Calculated properties

| Compound | Case | Functional | Remark | Carbon-hydrogen distance in the activated complex (bond being broken) [Å] | Magnitude of the imaginary frequency at the transition state in the rigid-slab approximation [cm-1] | net atomic Bader charges summed over the adsorbate in the transition state [e] | ZPE difference between transition state and initial state [eV] |
|---|---|---|---|---|---|---|---|
| reaction Ni(EtCp)2* → Ni(cyclo[C(CHCH3)CHCHCHCH])(EtCp)* + H* on Al/Ni-terminated NiAl(110) precovered with 1.8 CH3CH(CH2)CH3 per nm² | 1.64 nm² of surface per periodic cell | rev-vdW-DF2 | - | 1.78 | 247 | -0.25 | -0.18 |
| cyclo[C(CH2)CCHCHCH]* + * → cyclo[C(CH2)CCCHCH]* + H* on Al-terminated ZrAl3(110) in the D0_23 structure | - | rev-vdW-DF2 | - | 1.71 | 1169 | -2.94 | -0.19 |
| reaction Rh(CH2CHCHCH2)(Cp)* → Rh(CH2CHCCH2)(Cp)* + H* on Rh(111) precovered with 12.7 H per nm² | 1.57 nm² of surface per periodic cell | rev-vdW-DF2 | the barrier may be too high, as the path starts above the reactants' lowest state | 1.53 | 903 | 0.07 | -0.19 |
| reaction Ti(N(CH3)2)2Cl2* → Ti(CH3NCH2)(N(CH3)2)Cl2* + H* on Si-terminated C54-TiSi2(111) precovered with 17.6 Ti per nm² | 1.36 nm² of surface per periodic cell | rev-vdW-DF2 | - | 1.33 | 860 | -2.40 | -0.14 |